Calculated properties

[r2SCANh] InAl₂Ga₂Sb₅ (Imm2, #44) (remark: doubtful: it includes the strain energy of another functional's geometry): excess enthalpy over a mechanical mixture of Imm2 InAl₄Sb₅ and Imm2 InGa₄Sb₅ = 2.968 meV per atom